Simulation summary

amorphous InGaZnO4 of low density (4.75 g/cm³), O atom (bonded to 1 In, 1 Ga and 1 Zn; 3.31 Å from the defect) at an O vacancy (charge +2; the missing O was bonded to 2 In, 1 Ga and 1 Zn; nearest metals Ga at 2.1 Å, In at 2.2 Å, In at 2.7 Å, Zn at 2.9 Å and Ga at 3.1 Å); LAK on r2SCAN geometries (remark: such values missed their lab check; a learned potential made the glass; includes a lasting rearrangement of the glass); ¹⁷O NMR quadrupolar coupling parameter C_Q: 6.49 MHz